crystal & space group & lab value & functional & heat of formation [eV atom⁻¹] \\
\hline
PbMg(TeO$_{3}$)$_{2}$ & P2$_{1}$2$_{1}$2$_{1}$, #19 & - & DFT-r2SCAN & -1.52 \\
ordered Ba$_{0.5}$Ca$_{0.5}$O$_{2}$ & P$\bar{1}$, #2 & - & PBE0 & -1.91 \\
Pt$_{2}$VO$_{6}$ & C2/m, #12 & - & r²SCAN+U & -1.28 \\
Bi2Ti2O7 & I-42d & - & DFT-r2SCAN & -2.41 \\
RbCrVO3F3 & Pnma & - & r²SCAN+U & -2.74 \\
Rb3AgAu3 & Imm2 & - & r²SCAN+rVV10 & -0.17 \\
AgCdGa$_{6}$Te$_{10}$ & C2, #5 & - & r²SCAN+rVV10 & -0.37 \\
GeBrCl & R3m, #160 & - & DFT-r2SCAN & -0.68 \\
MgHfB$_{4}$ & P6/mmm, #191 & - & DFT-r2SCAN & -0.60 \\
InHf$_{4}$S$_{7}$ & R$\bar{3}$m, #166 & - & DFT-r2SCAN & -1.56 \\
Li4RhAu6Ge6 & Im-3m & - & DFT-r2SCAN & -0.30 \\
GeSe2 & Ibam & GeSe2 (phase not stated): formation enthalpy = -90 kJ/mol (298 K) & HSE06+D3 & -0.25 \\
Mg$_{2}$N & R$\bar{3}$m, #166 & - & optB86b-vdW & -0.60 \\
Nd$_{2}$O$_{5}$PdPt & P2/m, no. 10 & - & DFT-r2SCAN & -2.34 \\
BeSc$_{2}$TiO$_{6}$ & Pnma, #62 & - & DFT-r2SCAN & -3.50 \\
CrTiO$_{3}$ & R$\bar{3}$, #148 & - & DFT-r2SCAN & -2.79 \\
RbBiF4 & Ama2 & - & DFT-r2SCAN & -2.74 \\
TeO$_{2}$ & Fm$\bar{3}$m, #225 & TeO2 (P41212): formation enthalpy = -78 kcal/mol, or -1.13 eV/atom (298 K) & DFT-HSE06 & -0.44 \\
Sc$_{2}$Sb & P4/nmm, #129 & - & DFT-r2SCAN & -0.90 \\
Ni2Te3O8 & C2/c & - & DFT-r2SCAN & -1.13 \\
ZnBe3Te4 & Cm & - & DFT-r2SCAN & -0.48 \\
Ni$_{10}$Ge$_{2}$SbO$_{16}$ & R$\bar{3}$m, #166 & - & DFT-r2SCAN & -1.30 \\
Y4InS3 & Pm-3m & - & DFT-r2SCAN & -1.79 \\
Zn$_{2}$HfMo$_{4}$N$_{8}$ & P2/m, #10 & - & DFT-r2SCAN & -0.73 \\